Compound, Method, Remark, Result
the gas-phase reaction IrBr3 → IrBr2 + Br, CCSD(T)//PBE0-D3(BJ), not checked against measurements; a ground state's spin is unsure; spin-orbit coupling is treated only roughly; the program warned about an electronic state, bond dissociation enthalpy at 298 K 165.5 kJ/mol
gas-phase reaction Zn(allyl)2 → Zn(allyl) + allyl, PBE0-D3(BJ), not checked against measurements, bond dissociation enthalpy at 298 K 213.6 kJ/mol; reaction entropy at 298 K and 1 bar 175 J/(mol K)
gas-phase reaction Sb(OEt)3 → Sb(OEt)2 + OEt, ωB97M-V//PBE0-D3(BJ), not checked against measurements, bond dissociation enthalpy at 298 K 316.0 kJ/mol; Gibbs energy of reaction at 298 K and 1 bar 259 kJ/mol; Gibbs energy of reaction at 500 K and 1 bar 219 kJ/mol; Gibbs energy of reaction at 700 K and 1 bar 179 kJ/mol
gas-phase reaction IrCp(CO)(PMe3) → IrCp(PMe3) + CO, CCSD(T)//PBE0-D3(BJ), not checked against measurements, bond dissociation enthalpy at 298 K 301.7 kJ/mol
gas-phase reaction SbMe → Sb + Me, CCSD(T)//PBE0-D3(BJ), -, bond dissociation enthalpy at 298 K 198.4 kJ/mol
the gas-phase reaction SnCl4(AsH3) → SnCl4 + AsH3, ωB97M(2)//PBE0-D3(BJ), not checked against measurements; a ligand is only loosely held, bond dissociation enthalpy at 298 K 6.3 kJ/mol
the gas-phase reaction Ta(NEt)(OtBu)3 → Ta(NEt)(OtBu)2 + OtBu, r2SCAN-D4//PBE0-D3(BJ), not checked against measurements, bond dissociation enthalpy at 298 K 471.4 kJ/mol
gas-phase reaction RuCpCl(CO)2 → RuCp(CO)2 + Cl, PBE0-D3(BJ), not checked against measurements, bond dissociation enthalpy at 298 K 320.4 kJ/mol; reaction entropy at 298 K and 1 bar 138 J/(mol K)